First-principles data

DFT (r2SCAN) predicts that NbW5 (space group P-3m1) has a cell volume per atom of 16 Å³ per atom.
PET-OMat-S+D3(BJ) (machine-learned potential) predicts that Hg2Te2Se3S (space group Cm) (ε_biax = +0.75% in the (001) plane) (remark: without LO-TO splitting) has a top zone-centre optical mode of 280 cm-1.
DFT (r2SCAN) predicts that Al4P2AsSb (space group I-4) (remark: doubtful) has a CBM effective mass of 0.29 m0.
SOGGA gives CaVO2H (space group P4/mmm) (remark: not the ground state; doubtful) a lowest zone-center optical phonon frequency (negative if imaginary) of 160.8 cm-1.
DFT-PBEsol gives ordered Hf0.75Ti0.25P (space group P3m1) a lowest zone-center optical phonon frequency (negative if imaginary) of 90.38 cm-1.
AM05 predicts that TiMoGe2Si2 (space group Amm2) has an E_f of -0.4 eV per atom.
DFT (r2SCAN) predicts that KBaHgBi (space group F-43m) has a lowest zone-center optical phonon frequency (negative if imaginary) of 38.85 cm-1, an isotropic average of the lattice thermal conductivity tensor at 300 K of 0.512 W m-1 K-1 and a directionally averaged lattice thermal conductivity at 300 K without isotope scattering of 0.513 W m-1 K-1.
DFT-PBEsol gives Zr3Mg (space group Pmmm) (remark: without LO-TO splitting) a top zone-centre optical mode of 258 cm-1.